First-principles data

DFT (r2SCAN) run on ordered Na0.5Li0.5Ta0.5Nb0.5O3 (R3) finished: V/N = 11 Å^3/atom
rSCAN run on ordered Sn0.5Si0.5C (P3m1), Ge incorporated on the Si sublattice (site 1 of 3), 1 in 9 finished: calculated max. energy gap near EF = 1.090 eV, calculated energy separation between the highest filled and lowest empty states = 1.090 eV
DFT (r2SCAN) run on ZrTi2N3 (zirconium titanium nitride) (Immm), (010) surface plane, 4.4 Å film (remark: doubtful: it includes the strain energy of another functional's geometry) finished: surface energy = 1.5 J/m^2
DFT-PBE run on ordered In0.5Ga0.5Te, Zn incorporated on the Ga sublattice in a sheet, 1 in 9 finished: substitution energy E_sub = 0.5 eV
DFT (LDA) run on ordered GeTe0.5Se0.5, free-standing 2D crystal (remark: doubtful: it includes the strain energy of another functional's geometry) finished: ΔHf = 0.0 eV per atom
optB88-vdW run on PbSnTe3 (R3m), (11-20) surface, 6.5 Å film (remark: doubtful: it includes the strain energy of another functional's geometry) finished: surface energy = 0.4 J/m^2
revPBE run on Sr3CdFe2O6 (C2/m) finished: DOS near EF (about ±0.4 eV) = 0.309 states/eV per atom, spin polarization P close to the Fermi level = -52.81 %, highest spin magnetic moment among all atomic sites = 2.806 Bohr magnetons
DFT-PBEsol run on GeSi5N8 (Pm) finished: unit cell dimension a = 7.678 angstrom, b lattice parameter = 2.939 angstrom, unit cell dimension c = 7.701 angstrom, calculated density = 3.580 g/cc, mean distance to the closest neighbouring atom = 1.742 angstrom, β angle of the conventional unit cell = 119.8 °
DFT (r2SCAN) run on (100)-oriented ordered InP0.8As0.2 surface (I-4m2), 8.5 Å film finished: ionization potential = 5.4 eV
PBE+D2 run on ClGePSn (Pmn2_1) finished: mh* (harmonic average over directions) = 0.453 m₀
DFT-PBE run on yttrium(III) nitride (YN) (F-43m) finished: unit cell dimension a = 5.276 angstrom
SevenNet-0 (machine-learned potential) run on CHf3N2 (P2/m), O incorporated on the N sublattice (site 2 of 3), 1 in 8 finished: substitution energy E_sub = -1.1 eV
vdW-DF2 run on InGaAlN3 (indium gallium aluminum nitride) (P3m1), (11-20) surface plane, 4.9 Å film finished: calculated bandgap energy = 0.8 eV
DFT-PBE run on MgPb3 intermetallic (P-6m2) finished: V/N = 30 Å^3/atom
r²SCAN+rVV10 run on iron palladium (FePd) (P6_3/mmc), (10-10) surface plane, 9.3 Å film finished: DOS near EF (about ±0.2 eV) = 0.721 states/eV per atom, spin polarization P close to the Fermi level = -64.09 %, highest spin magnetic moment among all atomic sites = 3.187 Bohr magnetons
PBE+D3(BJ) run on SnO (Pmn21), sheet, 1 layer finished: electron affinity (EA) = 2.8 eV; vs experimental value: SnO (P4/nmm): electron affinity 3.8 eV (printed film about 4 nm thick, UPS)
DFT (LDA) run on ordered Cd0.4Zn0.6S0.8Se0.2 (R3m) (remark: doubtful: it includes the strain energy of another functional's geometry) finished: ΔHf = -0.7 eV per atom
DFT (LDA) run on lithium tetraselenophosphate (Li3PSe4) (I-42m) finished: V/N = 21 Å^3/atom
DFT-PBE run on GeSeSn2Te2 (P3m1) finished: V/N = 30 Å^3/atom
DFT-PBEsol run on FeCo2 intermetallic (P-3m1), (0001) surface plane, 18.5 Å film finished: total magnetic moment per atom = 2.0 μB/atom
DFT (r2SCAN) run on Hf2N8Si3Zr (P1) finished: me* = 1.04 m₀
DFT-PBE run on ordered Cd0.25Mg0.25Zn0.5Se (P-42m) finished: compression modulus = 51 GPa
DFT-PBE run on GeSe2 (I-42d), (110) surface, 10.7 Å film finished: surface energy = 0.4 J/m^2
DFT-PBE run on Hf2TiC3 (P-3m1), neutral Hf vacancy, 24-atom cell finished: DOS near EF (about ±0.4 eV) = 0.299 states/eV per atom